Simulation summary

Compound, Case, Method, Remark, Energy relative to the polar form [meV per 5-atom cell]
monolayer AlInS2Se in the α-In2Se3 structure (bottom to top: S-Al-Se-In-S), "the polar form is the one with its fourfold metal below, in a form with sixfold metals and the middle anion centred (AbCaB), on the polar form's lattice", DFT-LDA, not checked against measurements, -33.93
α-In2Se3-type GaInSe3 monolayer ordered Se-Ga-Se-In-Se upward, "the polar form is the one with its fourfold metal below, in a form with sixfold metals and the middle anion centred (AbCaB), on its own relaxed lattice", r2SCAN meta-GGA, not checked against measurements, 529.13
an α-In2Se3-type monolayer of Al2SeTe2 (Te-Al-Se-Al-Te from the bottom), "in a form that is polar, but stacked as AbBaC, on the polar form's lattice", r²SCAN+rVV10, not checked against measurements, 14.90
single-layer Ga2Te3 with an α-In2Se3-type structure, "in a form that is polar, but stacked as AbBaC, on the polar form's lattice", DFT (PBEsol), "not checked against measurements; the gap closes away from the polar form, so it's sensitive to the k-mesh; the polar form is unstable", 18.45
monolayer GaInSe2Te in the α-In2Se3 structure (bottom to top: Se-Ga-Te-In-Se), "the polar form is the one with its fourfold metal below, in a form with the polarity reversed, on its own relaxed lattice", DFT (PBEsol), "not checked against measurements; rough, as the gap is nearly or fully closed; the gap closes away from the polar form, so it's sensitive to the k-mesh", 200.39
an α-In2Se3-type monolayer of AlInSe2Te (Se-Al-Te-In-Se from the bottom), "the polar form is the one with its fourfold metal below, in a form with sixfold metals and the middle anion off-centre, on the polar form's lattice", DFT-LDA, "not checked against measurements; rough, as the gap is nearly or fully closed; the gap closes away from the polar form, so it's sensitive to the k-mesh; the polar form is unstable", -150.07
an α-In2Se3-type monolayer of In2Te3, "in a form that is polar, but stacked as AbBaC, on its own relaxed lattice", DFT (PBEsol), "not checked against measurements; the gap closes away from the polar form, so it's sensitive to the k-mesh", 14.14